We ran HSE06@PBE on C_Si⁰ (site 1 of 3) in 6H-silicon carbide [P6₃mc] (supercell of 48 atoms) and found that its calculated widest band gap in the vicinity of the Fermi level is 2.401 eV and its calculated energy gap between occupied and unoccupied states is 2.401 eV. As measured, undoped SiC (6H, P63mc) has a band gap of 3.0 eV (indirect).
When N substituting for O (site 1 of 6) in Ba3Sr3P4O16 [C2/m] (1 in 16) is calculated with DFT (PBEsol), the calculated widest band gap in the vicinity of the Fermi level is 4.116 eV and the calculated energy gap between occupied and unoccupied states is 0.420 eV.